| crystal | system | theory | remark | result |
|---|---|---|---|---|
| SiH(NMe2)3 adsorbed on bare Rh(111) | non-dissociative adsorption, θ = 1.01 nm⁻² | rev-vdW-DF2 | partly dissociated, with a bond stretched by over 18%; at best metastable, as a reacted form is lower in r2SCAN+rVV10 | shortest adsorbate–surface Si–Rh distance 2.31 Å |
| cyclo[CH(SiH2)CHCHCHCH] adsorbed on Si-terminated MnP-type RhSi(011) (axes b < a < c) | - | rev-vdW-DF2 | - | shortest Si-Rh distance (adsorbate Si, surface Rh) 2.37 Å; shortest C-Si distance (adsorbate C, surface Si) 1.93 Å; shortest C-Rh distance (adsorbate C, surface Rh) 2.46 Å; longest Si–H bond in the adsorbed species 1.58 Å; intra-adsorbate Si–C bond length 1.92 Å; d_max(C-C) within the adsorbate 1.57 Å |